Calculated properties

compound, case, method, remark, result
a-InGaZnO4 model prepared by cooling at 270 K/ps, "In atom (with a share of the trapped electrons; neighbours O at 2.10, 2.17, 2.20 and 2.34 Å; nearest metal In at 2.80 Å; 3.9 Å from the defect) at interstitial H (charge -1; as a hydroxyl; nearest metals Zn at 2.5 Å, In at 2.7 Å, Ga at 2.9 Å, In at 3.0 Å and In at 3.0 Å)", LAK ΔSCF on r²SCAN geometries, "not checked against measurements; a learned potential made the glass; it may ionize in a larger cell; metals trap two of the electrons, and in HSE06 such forms are almost never as stable as charge +1; without the cell's charged background, about 0.2 eV higher per unit of positive charge", In 3d BE shift vs. mean In BE of the defect-free film -0.57 eV
subsurface H interstitial in IrAl(110) (Al/Ir termination), "2.0 × 10¹⁴ H atoms/cm², most stable position down to a depth of 2.15 Å", BEEF-vdW on rescaled rev-vdW-DF2 geometries, the same calculation in rev-vdW-DF2 missed its lab check on pure metals, absorption energy per H atom with respect to H2 gas (negative when exothermic) 1.01 eV; energy with respect to surface-adsorbed H 1.43 eV
amorphous Ta2O5 film surface with an areal OH density of 4.7/nm², "reaction [C2H5O]* + Ru(EtCp)2 → EtCp* + [C2H5O]Ru(EtCp) (Ru(EtCp)2 = bis(ethylcyclopentadienyl)ruthenium) at a full inhibitor layer of ethanol (bound by EtOH + OH* → C2H5O* + H2O; 4.7 per nm²), cell footprint 1.27 nm²", HSE06-D3(BJ)//r²SCAN+rVV10, "not checked against measurements; from a constrained structure, not a true saddle; one patch of a glass that a learned potential made; the products lie above the transition state; the slab has a lower form", apparent barrier (transition state vs. separated reactants) 2.21 eV
single Cu adatom on the Ta_0.75Si_0.25 top layer of Ta(110), -, transition-state theory on r²SCAN+rVV10, not checked against measurements; the added element's arrangement is assumed, "surface-diffusion hop rate per path, lowest-barrier direction, 25 °C 7.9 s⁻¹; surface-diffusion hop rate per path, lowest-barrier direction, 100 °C 1800 s⁻¹; surface-diffusion hop rate per path, lowest-barrier direction, 250 °C 860000 s⁻¹; surface-diffusion hop rate per path, lowest-barrier direction, 400 °C 2.6e+07 s⁻¹"
hydroxylated m-ZrO2(-111) with 4.5 bridging OH/nm², "reaction [C5H7O2]* + Ru(tmm)(CO)3 → [C5H7O2]Ru(tmm)(CO)2* + CO (Ru(tmm)(CO)3 = tricarbonyl(trimethylenemethane)ruthenium) at a full inhibitor layer of acetylacetone (enol) (bound by Hacac + OH* → C5H7O2* + H2O; 3.0 per nm²), less one molecule per cell,, cell footprint 1.33 nm², gas pressure set to 10 Pa", transition-state theory on optB88-vdW//r²SCAN+rVV10, "not checked against measurements; from a constrained structure, not a true saddle; the reference layer relaxed to a lower form; with estimated vibrations", "log10 of net reaction events per site per second at 150 °C, disregarding competing reactions -19.2; log10 of net reaction events per site per second at 250 °C, disregarding competing reactions -15.6; log10 of net reaction events per site per second at 350 °C, disregarding competing reactions -13.2"
"amorphous Si3N4, surface groups: 4.3 NH2/nm² + 4.3 NH/nm²", "reaction [C5H9O2]* + MoO2Cl2 → Cl* + [C5H9O2]MoO2Cl at a full inhibitor layer of pivalic acid (bound by tBuCOOH + NH2* → C5H9O2* + NH3; 3.4 per nm²), cell footprint 1.16 nm², gas pressure set to 10 Pa", transition-state theory on r²SCAN+rVV10, not checked against measurements; a higher saddle may lie on the way; an unconfirmed saddle; its edge-sharing tetrahedra may be unusually reactive; one patch of a glass that a learned potential made; the by-product is still bonded; the slab has a lower form; with estimated vibrations, "log10 of net reaction events per site per second at 250 °C, disregarding competing reactions -20.1; log10 of net reaction events per site per second at 400 °C, disregarding competing reactions -15.7; log10 of net reaction events per site per second at 550 °C, disregarding competing reactions -12.8"
single Cu adatom on the Ru_0.75Ta_0.25 top layer of Ru(0001), -, transition-state theory on r²SCAN+rVV10, not checked against measurements; the added element's arrangement is assumed, "surface-diffusion hop rate per path, lowest-barrier direction, 25 °C 3e+06 s⁻¹; surface-diffusion hop rate per path, lowest-barrier direction, 100 °C 4.4e+07 s⁻¹; surface-diffusion hop rate per path, lowest-barrier direction, 250 °C 9.4e+08 s⁻¹; surface-diffusion hop rate per path, lowest-barrier direction, 400 °C 5.1e+09 s⁻¹"
gas-phase conversion of Al(C2H5)3 to Al(C2H5)2Cl via protonolysis by HCl with release of C2H6, -, transition-state theory with Eckart tunneling on r²SCAN-D4//ωB97X-D3(BJ), "the same calculation in ωB97M-V missed its lab check on rates; overstated, as the saddle lies below the reactants", decadic logarithm of the reaction rate constant in cm³ per molecule per second at 100 °C in the high-pressure limit -10.2; decadic logarithm of the reaction rate constant in cm³ per molecule per second at 200 °C in the high-pressure limit -10.8; decadic logarithm of the reaction rate constant in cm³ per molecule per second at 300 °C in the high-pressure limit -11.2; decadic logarithm of the reaction rate constant in cm³ per molecule per second at 400 °C in the high-pressure limit -11.4
SiO2 on (001)-oriented Si with 1.5% compressive biaxial strain applied, "model's only Si atom bonded to two Si, one H and one O in the Si in a stack", PBEsol on HSE06 geometries, atoms' shifts narrowly missed their lab check; one small model of the interface; the frozen core made Si's shifts 12% too large in test molecules, initial-state Si 2p binding-energy shift (relative to the mean line inside the Si) 0.28 eV
H on an interstitial site at the (101) twin boundary in C54-structured TiSi2, "solute coverage of one atom per 0.80 nm², a < b < c setting", RPBE, not checked against measurements, "E_seg,min (bulk interstitial reference in TiSi2, negative = bound) 0.08 eV"
α-cristobalite SiO2(101) with 4.9 single silanols per nm², "Hf atom (in C6H19BHfN3O2; bonded to 3 N and O, and to O of the surface) of the adsorbed product of the step B-O-H* + Hf(NMe2)4 → B-O-Hf(NMe2)3* + HNMe2 (earlier: BCl3 binds at O-H and loses Cl as HCl, then H2O replaces the grafted group's Cl with OH, releasing HCl (twice)), coverage 0.61 per nm²", r²SCAN ΔSCF on r²SCAN+rVV10 geometries, not checked against measurements; the product may have lower forms; less sure for a transition metal in a compound, ΔBE(Hf 4f7/2) vs. Hf bound to 4 N in Hf(NMe2)4(g) 0.67 eV; initial-state part of the Hf 4f7/2 shift (relative to Hf bonded to 4 N in gaseous Hf(NMe2)4) 1.12 eV; final-state (screening) part of the Hf 4f7/2 shift (relative to Hf bonded to 4 N in gaseous Hf(NMe2)4) -0.45 eV
a single Ta adatom on bare AlN(10-10), -, transition-state theory on PBEsol with r²SCAN+rVV10's prefactor, the same calculation in r2SCAN+rVV10 missed its lab check on barriers; assumes that the spin changes freely along the path, hop frequency per pathway in the second easiest direction at 25 °C 6.3e-47 s⁻¹; hop frequency per pathway in the second easiest direction at 100 °C 5.4e-35 s⁻¹; hop frequency per pathway in the second easiest direction at 250 °C 2.1e-21 s⁻¹; hop frequency per pathway in the second easiest direction at 400 °C 7.5e-14 s⁻¹
(2×1) Si(001) with H termination everywhere else, "band of the Ge-Si stretch of SiH3 bonded to Ge (one mode per cell) at the reacting site after the step SiH3CH3(g) → SiH3* + CH3* (at neighbouring atoms of two dimers in one row (bare Ge and bare Ge)), cell covering 2.4 square nanometres", r²SCAN+rVV10, "not checked against measurements; this method's intensities are noisy on Si and Ge, and weak ones by twofold or more; the product may have lower forms", infrared intensity per cell for polarization perpendicular to the surface 0.0 km/mol
m-HfO2, "substitutional P on the O site (PO), O site surrounded by 4 Hf atoms averaging 2.20 Å away, m_tot(q = +4) = 1 μB, m_tot(q = +3) = 0 μB", HSE06, "it has rearranged away from the named sites; one charge is never the lowest (negative U); such barriers missed their lab check, and real ones can be far lower", "non-radiative electron-capture barrier by Marcus theory, starting from charge state +4 2.44 eV"
gaseous W(PF3), name: (trifluorophosphine)tungsten, PBE0-D3(BJ)//ωB97X-D3(BJ), "the singlet is spin-contaminated, so the true gap may differ much; a ground state's spin is unsure", Eel(S = 0) − Eel(S = 2) 0.53 eV
isolated O⁰–Re⁰ atom pair, "lowest state found, E_int/Vnn, with Vnn the nuclear repulsion energy", scalar-relativistic r²SCAN, not checked against measurements, screening function of the repulsive pair potential at 0.2 Å 0.217; screening function of the repulsive pair potential at 0.25 Å 0.166; screening function of the repulsive pair potential at 0.3 Å 0.129; screening function of the repulsive pair potential at 0.35 Å 0.101; screening function of the repulsive pair potential at 0.4 Å 0.0791; screening function of the repulsive pair potential at 0.45 Å 0.0632
fluorine incorporated in place of oxygen in an amorphous In-Ga-O network (In-to-Ga ratio of 1 to 5), "at an O site with original Ga–O bond lengths of 1.85, 1.85 and 1.89 Å", HSE06, "a learned potential made the glass; not checked against measurements; one site in one model; the ion has left its site, so it's more like an interstitial near a neutral vacancy", (+/-) transition level below the conduction band -0.33 eV
gas-phase reaction Ir(C5Me5)(CO)2 + NH3 → Ir(NH2)(CO)2 + C5Me5H, -, CCSD(T)//PBE0-D3(BJ), not checked against measurements; the saddle lies below the separated products; the barrier from the reactants' complex may be much higher, single-step enthalpy barrier at 298 K from separated reactants 137.5 kJ/mol
single Ru adatom on the Mo_0.75Mn_0.25 top layer of Mo(110), -, RPBE, not checked against measurements; the added element's arrangement is assumed, minimum activation energy for surface diffusion by hopping 0.649 eV
breakdown of BH2N(CH3)2 already adsorbed on tungsten (110) into N(CH3)2* and BH2*, -, r²SCAN+rVV10//rev-vdW-DF2, not checked against measurements, ΔE of reaction with adsorbates at infinite separation 0.26 eV
Ni on Pt's site in free-standing monolayer 1T-PtS2, -, HSE06, such values missed their lab check, (+/0) donor level above the valence band -0.13 eV; donor ionization energy (+/0) 2.82 eV; CTL (+1/0) w.r.t. vacuum -7.15 eV; acceptor ionization energy (0/-) 1.76 eV; (0/-) acceptor level below the conduction band 0.92 eV; CTL (0/-1) w.r.t. vacuum -5.25 eV
"cation-anion co-doped m-ZrO2 (P21/c), Ta on 6.25% of cation sites, N on 3.12% of anion sites", "fully relaxed Zr30Ta2O62N2 supercell, one special quasi-random structure", LDA, not checked against measurements, mean electronic dielectric constant 5.48
otherwise H-covered 4H-SiC(0001) with bilayer steps, "reaction SiH2Cl* + H* → SiH2* + HCl(g) (elimination from an adsorbed fragment; the group's Cl leaves with the other site's H, and its Si atom bonds to that site) at two neighbouring atoms of a step's edge (C-SiH2Cl and C-H), 2.62 nm² cell", RPBE//r²SCAN+rVV10, not checked against measurements; the reference surface relaxed to a lower form, ΔE_rxn (separated products) 2.61 eV; energy of reaction to the adsorbed products (desorption not included) 2.69 eV; product desorption energy -0.08 eV
atomic Cl adsorbed on Ni/Si-terminated NiSi(010) (axes b < a < c), -, optB88-vdW//rev-vdW-DF2, the same calculation in rev-vdW-DF2 missed its lab check on binding energies, adsorption free energy in the harmonic approximation at 200 °C and 10 Pa -2.61 eV; adsorption free energy in the harmonic approximation at 300 °C and 10 Pa -2.41 eV; adsorption free energy in the harmonic approximation at 400 °C and 10 Pa -2.21 eV
the aqueous cleavage of the Si-C bond of Si(OH)3-CH2SiH3 (a cluster model of SiC or SiCO) by OH⁻, "4 further explicit waters, etchant at 1 mol/L, associative path", PBE0-D3(BJ)/SMD//B3LYP-D4, this method missed its lab check, "ΔGRC relative to isolated reactants (T = 25 °C) -14.4 kJ/mol; ΔG‡(TS1) vs. separated reactants (Si–O formation + H transfer, 25 °C) 54.1 kJ/mol; relative Gibbs energy of the intermediate adduct (25 °C, separated reactants taken as zero) 34.0 kJ/mol; ΔG of TS2 vs. separated reactants (Si–C cleavage + H transfer, 25 °C) 93.7 kJ/mol; free energy of the product complex with respect to the isolated reactants at 25 °C -79.6 kJ/mol"
"monolayer 2H-MoS2:V (free-standing), V on the Mo site with an adjacent vacancy of S", -, rev-vdW-DF2, not checked against measurements, "formation energy when neutral (from bcc V, bcc Mo and α-S) 2.90 eV"
Mg/Zr co-substituted wurtzite AlN with cation-site fractions of 16.7% Mg and 16.7% Zr, "(0001) growth plane, +1% biaxial strain, disorder represented by a single quasi-random Al32Mg8Zr8N48 supercell", LDA, not checked against measurements, a-axis length 3.259 angstrom; c lattice parameter 4.923 angstrom
"loss of one O atom from adsorbed CH3O to the Si/Ti-terminated Ti5Si3(0001) surface, leaving CH3* and O*", -, harmonic transition-state theory on r²SCAN+rVV10//rev-vdW-DF2, "the same calculation in rev-vdW-DF2 missed its lab check on barriers; run without spin, with rev-vdW-DF2's change with spin added; the program warned about an electronic state", log10 of the forward rate constant in s⁻¹ at 200 °C 3.6; log10 of the forward rate constant in s⁻¹ at 300 °C 5.3; log10 of the forward rate constant in s⁻¹ at 400 °C 6.6
initially clean NiAl(110) after adsorption of 8.7 I atoms per nm², "removal of one surface atom as NiI2(g), simulation cell with a 0.92 nm² cross-section parallel to the surface", rev-vdW-DF2//r²SCAN+rVV10, "not checked against measurements; a rebuilt layer, which a real surface needn't reach; an upper bound", "removal energy at the easiest site found, with any ligands taken from the surface 3.74 eV"
"monoclinic P21/c phase of HfO2 with 12.5% substitutional Mo on the cation sublattice, compensated by vacancies on 6.25% of the same sublattice", "fully relaxed Hf26Mo4O64 supercell, one special quasi-random structure", HSE06, not checked against measurements, shortest edge length of the pseudo-cubic unit cell 5.093 angstrom; intermediate pseudo-cubic cell parameter 5.145 angstrom; longest pseudocubic lattice parameter 5.344 angstrom
the gas-phase dissociative ionization e⁻ + SeH(iPr) → Se(iPr)⁺ + H + 2 e⁻, -, PBE0-D3(BJ)//ωB97X-D3(BJ), not checked against measurements, thermochemical threshold at 0 K 11.59 eV
aqueous complex formation ([Pb(H2O)6]^2+ + C2H2N3^- = [Pb(C2H2N3)(H2O)4]^+ + 2 H2O), "ligand, in any protonation state: 1,2,4-triazole", PBE0-D3(BJ)/SMD//B3LYP-D4 with 12 explicit outer waters, the same calculation in ωB97M-V/SMD missed its lab check; the method's mean absolute error on like measurements is 2.2 log units, log10 of the stability constant at 25 °C 3.9